DFT results

1. ordered Mg1.5Zn0.5PbS2Se (P1), biaxially strained by +1.5% in the (001) plane: r²SCAN volume 27 Å³ per atom
2. SrMg2Ag2 (I4/mmm): HSE06 bulk modulus 39 GPa
3. MoCo3B2 (P6/mmm): PET-OMat-S (machine-learned potential) (remark: without LO-TO splitting) top optical phonon 732 cm⁻¹
4. SrSiF (R-3m): HSEsol mean electron mass 0.28 electron masses